r²SCAN+rVV10 gives Ni2AsSe3 (P-3m1) a V_zz(As) of 13.0 ×10²¹ V/m², an asymmetry parameter η of the As EFG tensor of 0.00, an As NQCC (absolute value) of 98.0 MHz, a maximum arsenic nuclear quadrupole resonance (NQR) frequency of 49.0 MHz, a V_zz(Se) of 4.79 ×10²¹ V/m² and an asymmetry parameter η of the Se EFG tensor of 0.11.
r2SCAN gives Mn2TaTi3 (P4/mmm, no. 123) a V_zz(Ta) of 0.26 ×10²¹ V/m², an asymmetry parameter η of the Ta EFG tensor of 0.00, a Ta NQCC (absolute value) of 20.1 MHz, a maximum tantalum nuclear quadrupole resonance (NQR) frequency of 4.30 MHz, a V_zz(Mn) of 1.38 ×10²¹ V/m² and an asymmetry parameter η of the Mn EFG tensor of 0.00.
r2SCAN predicts that Cd2OTe (I-42d, no. 122) has a V_zz(Cd) of -9.36 ×10²¹ V/m², an asymmetry parameter η of the Cd EFG tensor of 0.36, a V_zz(O) of 2.82 ×10²¹ V/m², an asymmetry parameter η of the O EFG tensor of 0.00, an O NQCC (absolute value) of 1.75 MHz and a maximum oxygen nuclear quadrupole resonance (NQR) frequency of 0.524 MHz.
r2SCAN gives Ba2Pt7O18 (P-1) a V_zz(Ba) of 3.99 ×10²¹ V/m², an asymmetry parameter η of the Ba EFG tensor of 0.56, a Ba NQCC (absolute value) of 22.8 MHz and a maximum barium nuclear quadrupole resonance (NQR) frequency of 12.0 MHz.
r2SCAN gives InLaPd6 (P4/mmm, no. 123) a V_zz(La) of -1.56 ×10²¹ V/m², an asymmetry parameter η of the La EFG tensor of 0.00, a La NQCC (absolute value) of 7.75 MHz, a maximum lanthanum nuclear quadrupole resonance (NQR) frequency of 1.66 MHz, a V_zz(In) of -2.18 ×10²¹ V/m² and an asymmetry parameter η of the In EFG tensor of 0.00.
r2SCAN gives Pd14AuGe (Amm2) a V_zz(Ge) of 4.26 ×10²¹ V/m², an asymmetry parameter η of the Ge EFG tensor of 0.52, a Ge NQCC (absolute value) of 20.2 MHz and a maximum germanium nuclear quadrupole resonance (NQR) frequency of 3.29 MHz.
r2SCAN gives SrCaAuZn (Amm2) a V_zz(Sr) of -2.56 ×10²¹ V/m², an asymmetry parameter η of the Sr EFG tensor of 0.50, a Sr NQCC (absolute value) of 18.9 MHz, a maximum strontium nuclear quadrupole resonance (NQR) frequency of 3.08 MHz, a V_zz(Ca) of -0.86 ×10²¹ V/m² and an asymmetry parameter η of the Ca EFG tensor of 0.46.
r2SCAN predicts that CaCuLuSSe2 (Cmcm, no. 63) has a V_zz(Ca) of -1.18 ×10²¹ V/m², an asymmetry parameter η of the Ca EFG tensor of 0.92, a Ca NQCC (absolute value) of 1.16 MHz, a maximum calcium nuclear quadrupole resonance (NQR) frequency of 0.227 MHz, a V_zz(Lu) of 1.94 ×10²¹ V/m² and an asymmetry parameter η of the Lu EFG tensor of 0.03.
r2SCAN gives Al3Pd2RhZr3 (P-62m, no. 189) a V_zz(Pd) of 14.0 ×10²¹ V/m², an asymmetry parameter η of the Pd EFG tensor of 0.00, a Pd NQCC (absolute value) of 224 MHz, a maximum palladium nuclear quadrupole resonance (NQR) frequency of 67.2 MHz, a V_zz(Al) of -0.10 ×10²¹ V/m² and an asymmetry parameter η of the Al EFG tensor of 0.80.
r2SCAN gives GaNbO4 (C2/m) a V_zz(Ga) of 1.98 ×10²¹ V/m², an asymmetry parameter η of the Ga EFG tensor of 0.03, a Ga NQCC (absolute value) of 8.17 MHz, a maximum gallium nuclear quadrupole resonance (NQR) frequency of 4.09 MHz, a V_zz(Nb) of -3.01 ×10²¹ V/m² and an asymmetry parameter η of the Nb EFG tensor of 0.42.
r2SCAN predicts that MoCoAs (Pnma) has a V_zz(Mo) of -7.34 ×10²¹ V/m², an asymmetry parameter η of the Mo EFG tensor of 0.13, a Mo NQCC (absolute value) of 3.91 MHz, a maximum molybdenum nuclear quadrupole resonance (NQR) frequency of 1.17 MHz, a V_zz(Co) of -0.52 ×10²¹ V/m² and an asymmetry parameter η of the Co EFG tensor of 0.55.
r2SCAN predicts that Al2Ca3Zn3 (Pnma, no. 62) has a V_zz(Al) of 1.63 ×10²¹ V/m², an asymmetry parameter η of the Al EFG tensor of 0.47, an Al NQCC (absolute value) of 5.76 MHz and a maximum aluminum nuclear quadrupole resonance (NQR) frequency of 1.66 MHz.
r²SCAN+rVV10 gives SrYCuTeS2 (Cmcm) a V_zz(Cu) of 2.56 ×10²¹ V/m², an asymmetry parameter η of the Cu EFG tensor of 0.40, a Cu NQCC (absolute value) of 13.6 MHz, a maximum copper nuclear quadrupole resonance (NQR) frequency of 6.99 MHz, a V_zz(Te) of -8.54 ×10²¹ V/m² and an asymmetry parameter η of the Te EFG tensor of 0.80.
r²SCAN+rVV10 gives CaCl4CsK (I4mm, no. 107) a V_zz(Cs) of -4.33 ×10²¹ V/m², an asymmetry parameter η of the Cs EFG tensor of 0.00, a Cs NQCC (absolute value) of 0.359 MHz, a maximum cesium nuclear quadrupole resonance (NQR) frequency of 0.077 MHz, a V_zz(K) of -0.72 ×10²¹ V/m² and an asymmetry parameter η of the K EFG tensor of 0.00.
r²SCAN+rVV10 gives PbFCl-type lead fluoride iodide a V_zz(F) of -0.47 ×10²¹ V/m² and an asymmetry parameter η of the F EFG tensor of 0.00.
r²SCAN+rVV10 predicts that IrRhTe4 (P2/m, no. 10) has a V_zz(Rh) of 1.84 ×10²¹ V/m² and an asymmetry parameter η of the Rh EFG tensor of 0.21.